BiCu3S4(110) surface (space group I-42m, no. 121), terminated by half a plane of S, with 2 Cu beneath by r²SCAN → workfunction 5.6 eV
cubic Y2O3 by r²SCAN → enthalpy of formation -3.9 eV atom⁻¹ [experiment: formation enthalpy = -1905.3 kJ/mol (298 K)]
DyRhIn5(112) surface (space group P4/mmm, no. 123), terminated by 2 In, with DyRhIn beneath by r²SCAN → isotropic surface stress f (tensile positive) 1.9 N/m
BaCaFe4O8(0001) surface (space group P-31m, no. 162), terminated by half a plane of Ca, with 3 O beneath by r2SCAN+U → magnetic moment within the atomic spheres of the uppermost Fe atoms 3.61 Bohr magnetons
CuScSb2S5 (space group Cmc2_1, no. 36), tin-on-antimony substitution (SnSb), under growth conditions most conducive to the defect, on the 4a site at (0, 0.35, 0.78) by r2SCAN+rVV10 with HSE06 band edges → defect formation energy at mid-gap 0.28 eV
BiSF (space group Pnma, no. 62) by r2SCAN+rVV10 → E_exf per unit area 43.0 meV/Å², energy of exfoliation 188 meV atom⁻¹, interlayer binding energy without relaxation of the isolated layer 58.8 meV/Å²
ordered GeSe1.5S0.5(20-1) surface (space group Cm, no. 8), Se-terminated, with Se and 2 Ge beneath, from the bulk band edges by HSE → CBM depth below vacuum 4.3 eV
RuIn3(100) surface (space group P4_2/mnm, no. 136), terminated by 2 In, with RuIn2 beneath and, on the other side, RuIn2-terminated, with RuIn2 beneath by r²SCAN → mean E_surf 1.31 J/m2, mean tensile surface stress averaged over in-plane directions 1.1 N/m
bixbyite In2O3, hafnium–molybdenum defect pair (HfIn–MoIn) by r²SCAN (remark: Hf_In–Mo_In(+4) may not be converged) → ΔE relative to the closest pair (lowest found, q = +4, d = 5.08 Å) -0.12 eV, ΔE relative to the closest pair (lowest found, q = +4, d = 5.13 Å) -0.15 eV
ordered GeTe0.5Se0.5 (space group Pm, no. 6), fluorine-on-tellurium substitution (FTe), at the allowed chemical potentials that minimize its formation energy by r2SCAN+rVV10 with HSE06 band edges (remark: further charges may be stable) → charge-state +1 formation energy (EF at the VB maximum) 1.14 eV, charge-state -1 formation energy (EF at the VB maximum) 1.43 eV
NiZrSnSe3 (space group Cmcm, no. 63) by r2SCAN+rVV10 → monolayer thickness excluding van der Waals radii 5.57 Å, interlayer distance in the bulk crystal 6.99 Å, closest atomic contact between neighboring layers 3.70 Å
YCuSe2 (space group P2/m), self-trapped hole by r²SCAN (remark: no self-trapped carrier was found) → trapping energy E_trap 0.00 eV